{"formula": "AuSn2Sb", "sg": "R-3m", "case": "(10-10) surface, 6.1 Å film", "xc": "r2SCAN meta-GGA", "DOS within ~0.2 eV of EF [states/eV per atom]": 0.355}
{"formula": "tetragonal BaMgCu", "sg": "#129", "xc": "DFT (PBEsol)", "DOS within ~0.2 eV of EF [states/eV per atom]": 0.750}
{"formula": "rhombohedral Pt2Sn5", "sg": "#166", "xc": "OFR2", "DOS within ~0.2 eV of EF [states/eV per atom]": 0.379}
{"formula": "tetragonal LaRh2Si2N (100)", "sg": "#139", "case": "8.0 Å film", "xc": "HSE12s", "DOS within ~0.2 eV of EF [states/eV per atom]": 0.315}
{"formula": "SrNbO3", "sg": "R-3c", "case": "(11-20) surface, 11.4 Å film", "xc": "r2SCAN meta-GGA", "DOS within ~0.2 eV of EF [states/eV per atom]": 0.361}
{"formula": "ScPt2Zn", "sg": "P4/mmm", "xc": "vdW-DF", "DOS within ~0.2 eV of EF [states/eV per atom]": 0.291, "average Fermi velocity [10⁵ m/s]": 7.617}
{"formula": "trigonal Ru2NiCu5 (11-20)", "sg": "#156", "case": "3.9 Å film", "xc": "HSE06 hybrid DFT", "DOS within ~0.2 eV of EF [states/eV per atom]": 0.312, "spin polarization around the Fermi energy [%]": 5.70, "largest local magnetic moment (spin contribution) [μ_B]": 1.489}
{"formula": "ReTe2", "sg": "Pa-3", "case": "(001) surface, 9.8 Å film", "xc": "r2SCAN meta-GGA", "DOS within ~0.2 eV of EF [states/eV per atom]": 0.443}